Crystal & Symmetry & Theory & Remark & Formation energy [eV/atom] & experimental value \\
\hline
SrY3Au4Al4 & Pm & PBEsol & - & -0.77 & - \\
In4GaAs2Sb3 & I-4m2 & r²SCAN+D3(BJ) & doubtful: it includes the strain energy of another functional's geometry & -0.24 & - \\
Ba5Bi2O2 & C2/m & PBEsol & - & -1.68 & - \\
CrB-type MoB & - & r²SCAN+SOC & doubtful: it includes the strain energy of another functional's geometry & -0.51 & MoB (phase not stated): formation enthalpy = -21 kcal/mol (298 K) \\
monoclinic Ga$_2$Te$_4$Se & C2/m, monoclinic & r²SCAN+D4 & - & -0.26 & - \\
tetragonal Al$_2$Ni$_2$Y & I4/mmm, tetragonal & PET-OMat-S (machine-learned potential) & - & -0.59 & - \\
tetragonal AuAgIr$_2$Ti$_8$ & I4/mmm, tetragonal & r2SCAN & - & -0.51 & - \\
monoclinic ZnMgSi$_2$O$_6$ & C2/c, monoclinic & LDA & doubtful: it includes the strain energy of another functional's geometry & -2.88 & - \\